{"compound": "tetragonal Ag1 Be1 Cu1 Sn1 Te4", "space_group": "I-4, tetragonal", "method": "PBEsol+D3(BJ)", "density of states N(E) averaged over approximately EF ± 0.4 eV [states/eV per atom]": 0.275}
{"compound": "rhombohedral Ba1 Pd1 Si1 Zn1", "space_group": "R3m, rhombohedral", "method": "r²SCAN+SOC", "density of states N(E) averaged over approximately EF ± 0.4 eV [states/eV per atom]": 0.515}
{"compound": "SrYAl3Ga", "space_group": "R3m", "method": "HSE06", "density of states N(E) averaged over approximately EF ± 0.4 eV [states/eV per atom]": 0.433, "Hill shear modulus [GPa]": 45.33, "polycrystalline Young's modulus (Hill) [GPa]": 110.1, "ω_max(Γ) of the simulation cell [1/cm]": 335.2, "mixing enthalpy with respect to F-43m SrYAl4 and F-43m SrYGa4 [meV atom⁻¹]": -6.303, "VRH Poisson's ratio": 0.214}
{"compound": "Ga2AlN2As", "space_group": "P3m1", "system": "at 4 GPa", "method": "PBEsol", "density of states N(E) averaged over approximately EF ± 0.4 eV [states/eV per atom]": 0.144}
{"compound": "tetragonal Al8 Nb2 Ni1", "space_group": "P4/mmm, tetragonal", "method": "r2SCAN", "density of states N(E) averaged over approximately EF ± 0.4 eV [states/eV per atom]": 0.479}
{"compound": "tetragonal Ag3 Al4 Au1", "space_group": "I4mm, tetragonal", "method": "optB88-vdW", "density of states N(E) averaged over approximately EF ± 0.4 eV [states/eV per atom]": 0.256}
{"compound": "orthorhombic Li1 Pd1 Sc2", "space_group": "Immm, orthorhombic", "method": "LDA", "density of states N(E) averaged over approximately EF ± 0.4 eV [states/eV per atom]": 0.963}
{"compound": "orthorhombic Ga1 In2 Nb3 Ru6", "space_group": "Immm, orthorhombic", "method": "optPBE-vdW", "density of states N(E) averaged over approximately EF ± 0.4 eV [states/eV per atom]": 0.268, "mixing enthalpy with respect to Fm-3m NbRu2Ga and Fm-3m NbRu2In [meV atom⁻¹]": 6.577}